DFT results

4H-carborundum, boron on the silicon site (B_Si), 4H polytype, charge 0, spin 1/2, on the hexagonal site of Si, about Cs symmetry, nucleus: C with 1 B at 1.66 Å and 3 Si at 1.90 to 1.92 Å, 3.14 Å from the atom with the most spin / DFT-HSE06 / ¹³C isotropic hyperfine parameter a_iso 7.54 MHz / dipolar part of the ¹³C hyperfine interaction, (A∥ − A_iso)/2 3.78 MHz / net unpaired spin inside the atomic Voronoi polyhedron 0.032 electrons / s-projected spin magnetization within the atom's PAW sphere 0.002 electrons / PAW-sphere p spin population of the atom 0.019 electrons